Simulation summary

Compound	Space group	Method	Volume [Å³/atom]
Sc5MgSb6	C2/m	r²SCAN+rVV10	25.4